We ran PBEsol on kalsilite (KAlSiO₄) in P6₃, No. 173 (-2% equibiaxial strain in (0001)) and found that its calculated band gap is 4.67 eV. We ran HSEsol+SOC on ScGaN2 in R-3m and found that its calculated smallest direct gap is 3.964 eV.